Computed values

r²SCAN gives Ta$_2$Cr$_3$Fe (R$\bar{3}$m, no. 166) a formation energy per atom of 0.0 eV per atom. r²SCAN+U predicts that SrCo2O4 (Pmmn) has a formation energy per atom of -1.8 eV per atom. r²SCAN+rVV10 gives Sr2CaAgN (P4/mmm) a formation energy per atom of -0.5 eV per atom. r²SCAN gives ZrFeC (P$\bar{6}$2m, no. 189) a formation energy per atom of -0.2 eV per atom. r²SCAN predicts that YMnFe$_4$ (F$\bar{4}$3m, no. 216) has a formation energy per atom of 0.1 eV per atom. r²SCAN gives MgFe$_3$Rh$_4$ (R$\bar{3}$m, no. 166) a formation energy per atom of -0.3 eV per atom. r²SCAN gives BaRh2GeAs (I4mm) a formation energy per atom of -0.9 eV per atom. r²SCAN gives HfPd9Cu2 (P4/mmm) a formation energy per atom of -0.3 eV per atom. r²SCAN+rVV10 gives C2H10Ce2F10N2 (C2/c) a formation energy per atom of -2.0 eV per atom. r²SCAN predicts that BaAu$_9$In$_2$ (R$\bar{3}$m, no. 166) has a formation energy per atom of -0.3 eV per atom. r²SCAN gives CaZn$_3$Sn$_4$O$_{12}$ (Im$\bar{3}$, no. 204) a formation energy per atom of -1.9 eV per atom. r²SCAN gives TaVP (P$\bar{6}$2m, no. 189) a formation energy per atom of -0.9 eV per atom. r²SCAN gives monoclinic Rb$_2$KScF$_6$ a formation energy per atom of -3.6 eV per atom. r²SCAN+rVV10 gives Cs$_2$PaPu$_2$Se$_6$ (C2/m, no. 12) a formation energy per atom of -1.8 eV per atom. r²SCAN predicts that LaScMg6 (P4/mmm, no. 123) has a formation energy per atom of 0.0 eV per atom. r²SCAN predicts that Sc$_6$AgAl$_2$ (P4$_2$/mnm, no. 136) has a formation energy per atom of -0.2 eV per atom.